With PBEsol on HSE06 geometries, we obtain for Mn on Ga's site next to interstitial N in wurtzite GaN (P63mc) (charge -1, spin 2, about Cs symmetry, nucleus: Mn with 5 N at 1.92 to 2.12 Å, part of the defect and with the most spin) (remark: not checked against measurements) a quadrupole coupling eQVzz/h of ⁵⁵Mn of 30.6 MHz.